Calculated properties

Crystal  Case  Theory  Remark  Log10 of the binding constant at 25 °C  Standard Gibbs energy of reaction at 25 °C [kJ/mol]
aqueous equilibrium [Cu(C3H4N2)2]⁺ + C3H4N2 ⇌ [Cu(C3H4N2)3]⁺  ligand, in any protonation state: imidazole  ωB97M-V/SMD//B3LYP-D4 with 12 explicit outer waters  this method missed its lab check; the method's mean absolute error on like measurements is 2.5 log units  2.3  -13.3